DFT results

We ran HSE06 + Boltzmann transport with a constant mean free path on the yttrium platinum germanide YPtGe2 (space group Immm) (r2SCAN-relaxed structure, a < b < c) (remark: the same calculation in r2SCAN missed its lab check; so anisotropic that a polycrystal's value can lie far from the mean) and found that its ordinary low-field Hall coefficient RH for B ∥ a at 295 K (negative for electrons) is 3.04 ×10⁻¹⁰ m³/C, its weak-field ordinary Hall coefficient at 295 K with the magnetic field along the b axis is 2.53 ×10⁻¹⁰ m³/C, its weak-field ordinary Hall constant at 295 K for a c-axis field (positive if hole-like) is 8.15 ×10⁻¹⁰ m³/C and its ordinary RH at 295 K (low-field limit, directional average, negative if electron-like) is 4.57 ×10⁻¹⁰ m³/C.
When Lu7Pd2Te2 (space group Imm2) (r2SCAN structure, axes a < c < b) is calculated with r2SCAN + Boltzmann transport with a constant mean free path (remark: this method missed its lab check; the bands' parts of the mean Hall coefficient nearly cancel, so unequal scattering could change even its sign; so anisotropic that a polycrystal's value can lie far from the mean), the ordinary low-field Hall coefficient RH for B ∥ a at 295 K (negative for electrons) is 10.1 ×10⁻¹⁰ m³/C, the weak-field ordinary Hall coefficient at 295 K with the magnetic field along the b axis is -6.90 ×10⁻¹⁰ m³/C, the weak-field ordinary Hall constant at 295 K for a c-axis field (positive if hole-like) is -5.23 ×10⁻¹⁰ m³/C and the ordinary RH at 295 K (low-field limit, directional average, negative if electron-like) is -0.664 ×10⁻¹⁰ m³/C.
When intermetallic Mg3Pt (space group P63cm) (relaxed using the r2SCAN functional) is calculated with LAK + Boltzmann transport with a constant relaxation time (remark: the same calculation in r2SCAN missed its lab check on Hall coefficients for a constant mean free path; may not be converged), the ordinary low-field Hall coefficient RH for B ∥ a at 295 K (negative for electrons) is 4.01 ×10⁻¹⁰ m³/C, the weak-field ordinary Hall constant at 295 K for a c-axis field (positive if hole-like) is 0.733 ×10⁻¹⁰ m³/C and the ordinary RH at 295 K (low-field limit, directional average, negative if electron-like) is 2.92 ×10⁻¹⁰ m³/C.